Computed values

Calculations on Sc₂NbSbO₈ in No. 8 with PBE0 yield a calculated band gap of 5.69 eV.
Calculations on ordered W₀.₅Mo₀.₅O₃ in No. 4 (+2.4% biaxial strain in the (001) plane) with PBE0@PBE yield a calculated smallest direct gap of 3.462 eV.
With DFT-PBEsol, we obtain for TiNbCN in No. 123 a formation energy of -1.24 eV per atom.
With DFT-PBE, we obtain for LaCuTa₂O₇ in No. 119 a volume of 13.6 Å³ per atom.
Calculations on ordered W₀.₅Mo₀.₅S₂ in No. 187 with PBE+D3(BJ) yield a lattice constant a of 3.151 Å, a lattice constant c of 12.09 Å, a density of 6.517 g/cm³ and a mean distance to the nearest neighbour of 2.403 Å.
Calculations on ordered In₀.₂₅Al₀.₅Ga₀.₂₅As₀.₇₅Sb₀.₂₅ in No. 1 (P1 order with 58% unlike pairs) with PET-MAD-S 1.6 (machine-learned potential) yield a shear modulus (Hill average) of 32.48 GPa, a Young's modulus (Hill average) of 82.40 GPa, a highest zone-centre vibration of the computed cell of 351.8 cm⁻¹, an energy relative to the Cm order with 54% unlike pairs of 0.583 meV/atom, a Poisson's ratio (Hill average) of 0.269 and a Vickers hardness (empirical estimate) of 4.904 GPa.
With DFT-PBEsol, we obtain for LiSbTe₂ in No. 166 a lowest optical phonon at the zone centre (negative if imaginary) of 74.18 cm⁻¹.
With DFT-PBE, we obtain for AuCu3-type ScIn₃ (remark: doubtful) a mean Fermi velocity of 5.725 10⁵ m/s.